Relaxed structures from a DFT study of Al on Si's site next to F on O's site in ZrSiO4 (I41/amd)

They can include metastable forms and reference structures, such as a clean host or a free molecule. Learned potentials proposed many of the starting structures, and made any amorphous part.

A periodic cell (AlFO119Si29Zr30, charge -1, net moment 1 μB), relaxed in HSEsol:
180
Lattice="-9.8606 3.2869 -8.9047 3.2869 9.8606 8.9047 9.8606 -3.2869 -8.9047" pbc="T T T"
O 0 1.199 -15.936
Si -0.001 0.005 -14.846
O 1.258 3.304 -14.531
O 1.221 0.015 -13.798
Al -0.002 3.434 -13.403
Zr 3.274 0.003 -13.342
O -3.288 2.084 -12.947
O 3.282 2.083 -12.949
F -0.005 2.115 -12.289
O -0.002 4.548 -12.127
Si -3.276 3.287 -11.874
Si 3.272 3.286 -11.875
O 2.143 -0.016 -11.475
O 4.537 0.003 -11.45
O 2.073 6.59 -11.445
O -4.489 3.29 -10.804
O -2.065 3.262 -10.799
O 2.059 3.261 -10.801
O 4.482 3.293 -10.802
Si 3.315 -0.003 -10.392
Zr -6.573 3.281 -10.394
Si 3.284 6.574 -10.381
Zr -0.002 3.355 -10.318
O 6.566 -1.206 -9.99
O 6.566 1.22 -9.989
O -0.001 1.254 -9.964
O -0.002 5.396 -9.888
O -3.308 1.209 -9.311
O 3.301 1.208 -9.317
O -3.276 5.361 -9.316
O 3.272 5.361 -9.314
O 3.292 7.783 -9.312
Si 0 0.031 -8.911
Si 6.563 0.007 -8.925
Zr -3.294 3.283 -8.902
Zr 3.289 3.279 -8.903
Si -0.003 6.626 -8.862
O -7.78 3.286 -8.497
O -5.363 3.279 -8.495
O -1.215 3.317 -8.464
O 1.211 3.316 -8.465
O 5.36 3.292 -8.493
O 7.781 0.001 -7.884
O 1.209 0.024 -7.831
O 5.359 0.008 -7.85
O -1.215 6.615 -7.802
O 1.212 6.618 -7.805
O 5.36 6.572 -7.832
Zr 3.288 -0.002 -7.423
Si -6.573 3.283 -7.421
Si -0.002 3.305 -7.396
Si 6.571 3.292 -7.422
Zr -3.293 6.579 -7.409
Zr 3.288 6.574 -7.41
O -3.287 2.082 -7.006
O 3.284 2.075 -7.013
O -3.294 4.5 -7.006
O 3.292 4.491 -7.004
O 3.29 8.645 -7.005
O 6.557 -2.071 -6.357
O 6.563 2.084 -6.355
O -6.559 4.495 -6.36
O 6.578 4.5 -6.35
O -0.002 2.088 -6.34
O 0.001 4.514 -6.332
O -0.003 8.658 -6.343
Zr 6.594 0 -5.966
Zr -6.598 6.572 -5.966
Zr -0.001 0.003 -5.942
Si -3.29 3.292 -5.936
Si 3.289 3.279 -5.937
Zr 0 6.592 -5.913
Zr 6.574 6.576 -5.935
O 8.6 0.015 -5.625
O 2.071 -0.005 -5.521
O 4.492 0.001 -5.529
O 2.081 6.548 -5.519
O 4.498 6.548 -5.526
O -4.499 6.585 -5.525
O -2.079 6.574 -5.511
O -4.497 3.287 -4.866
O -2.073 3.295 -4.873
O 2.075 3.27 -4.872
O 4.501 3.268 -4.871
O 8.652 3.272 -4.859
O -2.082 9.86 -4.862
O 2.063 9.876 -4.893
Si 3.288 -0.008 -4.459
Zr 6.578 3.282 -4.451
Si -3.297 6.579 -4.452
Zr 0.003 3.29 -4.443
Si 3.291 6.524 -4.449
Zr 0.007 9.87 -4.434
O -0.002 1.209 -4.038
O 6.595 1.217 -4.03
O 0.002 5.363 -4.023
O 6.575 5.357 -4.036
O -6.597 7.792 -4.029
O -0.009 7.78 -4.037
O 6.584 7.773 -4.046
O -3.279 1.215 -3.39
O 3.286 1.198 -3.386
O 3.291 5.303 -3.397
O -3.292 5.37 -3.384
O 9.861 5.371 -3.383
O 3.292 7.691 -3.36
O -3.3 7.785 -3.378
Zr -3.283 3.293 -2.979
Zr 3.294 3.269 -2.97
Si -0.002 6.577 -2.958
Si 6.576 6.571 -2.969
Zr 3.284 9.793 -2.959
Zr -3.299 9.86 -2.97
Zr 9.859 3.289 -2.93
O -1.206 3.29 -2.557
O 1.214 3.28 -2.554
O 5.371 3.276 -2.555
O -5.372 9.857 -2.551
O 1.137 9.852 -2.567
O 7.786 3.302 -2.541
O -1.26 9.863 -2.535
O 1.212 -0.005 -1.902
O -1.218 6.583 -1.896
O 1.203 6.569 -1.886
O 5.374 6.562 -1.892
O 7.788 6.576 -1.9
Si 0.003 3.288 -1.484
Si 6.574 3.287 -1.478
Zr -3.293 6.578 -1.487
Zr 3.289 6.577 -1.493
Zr 9.861 6.588 -1.488
Si -0.034 9.858 -1.482
O 3.31 2.068 -1.082
O 3.308 4.494 -1.086
O 9.858 4.522 -1.054
O -3.303 8.65 -1.064
O -3.3 11.072 -1.066
O 3.286 8.643 -1.027
O 0.001 2.07 -0.429
O -0.002 4.502 -0.422
O 6.572 4.496 -0.407
O -0.021 8.653 -0.4
O 6.592 8.651 -0.407
Zr 0 0.001 0.002
Si 3.302 3.285 -0.02
Zr 0.001 6.574 0.005
Zr 6.573 6.576 0.001
Si -3.293 9.861 0.002
O -2.082 6.579 0.411
O 2.075 6.567 0.416
O 4.502 6.573 0.415
O 8.649 6.576 0.414
O 11.067 6.577 0.414
O 2.081 3.284 1.019
O 4.505 3.287 1.057
O -2.082 9.862 1.071
O 2.076 9.887 1.072
Zr -0.001 3.283 1.481
Si 3.288 6.578 1.48
Si 9.858 6.578 1.488
Zr 0 9.863 1.483
O -0.004 5.379 1.89
O 6.573 5.367 1.901
O 0.003 7.793 1.91
O 6.568 7.784 1.901
O 3.279 7.79 2.55
O -3.287 11.931 2.549
O 3.298 5.372 2.553
Si -0.001 6.578 2.973
Si 6.573 6.576 2.972
O -1.207 9.861 3.379
O 1.212 9.864 3.381
O 1.207 6.558 4.046
O 5.357 6.577 4.037
Zr 3.28 6.57 4.452
Si 0.002 9.863 4.45
O 3.284 8.649 4.864
O 6.571 8.647 5.521
Si 3.287 9.858 5.935
O 2.078 9.858 7.006
